Task: estimate the DFT (r2SCAN) result for the (112) surface of NdVO3 [Pnma].
Answer: surface energy 1.37 J/m2

Q: What does r2SCAN+rVV10 give for the (120) surface of Cu2NS4 [Pca21] (remark: perhaps lowered by a distortion)?
A: The surface energy is 0.52 J/m2.

Task: estimate the r2SCAN+rVV10 result for an AcI$_3$(10$\bar{1}$) slab [No. 11].
Answer: surface energy 0.20 J/m2

Q: What does DFT (r2SCAN) give for the (101) surface of Zn4(NH2)(OH)2F5 [Pm]?
A: The surface energy is 0.36 J/m2.

Q: What does DFT (r2SCAN) give for a NbPtAl(110) slab [No. 63]?
A: The surface energy is 2.29 J/m2.

Q: What does DFT (r2SCAN) give for the (001) surface of Ta3W3Re2C5N3 [Pmm2]?
A: The surface energy is 2.25 J/m2.

Task: estimate the DFT (r2SCAN) result for the (0001) surface of Hf2RhPdSnAs [R3m] (remark: may be polar).
Answer: surface energy 1.77 J/m2

Q: What does DFT (r2SCAN) give for a SrRuSn$_2$(010) slab [No. 63]?
A: The surface energy is 0.69 J/m2.

Q: What does DFT (r2SCAN) give for a Zr$_5$O$_2$N$_5$(20$\bar{3}$) slab [No. 12]?
A: The surface energy is 1.56 J/m2.

Q: What does DFT (r2SCAN) give for an ordered Ga$_{0.25}$Al$_{1.75}$O$_3$(10$\bar{1}$1) slab [No. 148]?
A: The surface energy is 1.84 J/m2.

Task: estimate the DFT (r2SCAN) result for the (25$\bar{7}$0) facet of aktashite (Cu$_6$Hg$_3$As$_4$S$_{12}$) (remark: may be polar).
Answer: surface energy 0.37 J/m2

Task: estimate the DFT-PBEsol result for a BaPa$_2$P$_4$(100) slab [No. 122].
Answer: surface energy 1.10 J/m2